Crystal; Space group; Functional; Result; lab value
CaNiRuB2; Fdd2, orthorhombic; r2SCAN; "shear modulus of elasticity 61 GPa; elastic modulus 161 GPa"; -
SiS2; P21/c, monoclinic; r²SCAN, of the electrons alone, at long wavelengths; "birefringence 0.268; refractive index n 2.087"; -
ZnAl2GeN4; I-42m, tetragonal; r²SCANh; calculated band-gap energy 4.2 eV; -
SrCeO3; Pnma; r2SCAN; "high-frequency dielectric constant ε_∞ 4.76; min ω_opt(Γ) 73 cm⁻¹; highest phonon frequency at Γ with the non-analytical term correction 657 cm⁻¹; mean infrared-active phonon frequency 129 cm⁻¹"; -
Cs2MnCl4; I4/mmm, tetragonal; r²SCAN+U+rVV10; volume per atom 31 A^3/atom; -
stannite-type Cu2MgSnS4; -; HSE06; "calculated lowest direct bandgap 1.48 eV; calculated fundamental gap including spin–orbit effects 1.47 eV"; band gap = 1.6 eV
PaCo12B6; R-3m, rhombohedral; Meep, on r²SCAN; "extinction ratio of the wire grid at 193 nm 23.3 dB; TM transmittance of the wire-grid polarizer at 193 nm 30 %"; -
(112) Pd5ZnP surface; P4/mmm, tetragonal; r2SCAN; work function 4.9 eV; -
U2OsC2; I4/mmm, tetragonal; r2SCAN; ΔH_f -0.3 eV per atom; -
(130) CaPtIn2 surface; Cmcm, orthorhombic; r2SCAN; work function 3.8 eV; -
ZnBeSe2; I-42d; TASK; calculated band-gap energy 4.0 eV; -
LuTiTaO6; P21/c, monoclinic; HSE06; volume per atom 12 A^3/atom; -